Compound, Symmetry, Theory, Result
Sc4Ru2PdIn, #166, r2SCAN, average Bader charge of Sc 1.52 e; average Bader charge of Ru -1.80 e; average Bader charge of Pd -1.57 e; average Bader charge of In -0.89 e
SrCu2O4, #88, r2SCAN, B_0 123 GPa
Sr2Pt4CuSb3, #115, r2SCAN, ε′(633 nm) -2.6; imaginary part of the dielectric function at 633 nm 14
Sr3Pd2In9, #71, r2SCAN, absorption cross section per unit volume of a small sphere in water from 400 to 700 nm 16 μm²/μm³; absorption cross section per unit volume of a small sphere in water from 700 to 1350 nm 4.4 μm²/μm³
ZrAu6Zn, #12, r2SCAN, density of states at the Fermi level 0.33 per eV per atom
TaW2Se2S4, P3m1, r2SCAN+rVV10, Ta 5d electron count per atom (filled states) 4.0; mean energy of the filled tantalum 5d states measured from the Fermi level -2.99 eV; W 5d electron count per atom (filled states) 4.9; mean energy of the filled tungsten 5d states measured from the Fermi level -3.96 eV; Se 4p electron count per atom (filled states) 4.3; mean energy of the filled selenium 4p states measured from the Fermi level -3.11 eV
ordered Ti2Ga0.5Al2.5, #83, r2SCAN, average Bader charge of Ti 0.88 e; average Bader charge of Ga -1.06 e; average Bader charge of Al -0.49 e
SrLa3Ti4O12, #1, r2SCAN+U, conduction-band effective mass 2.10 mₑ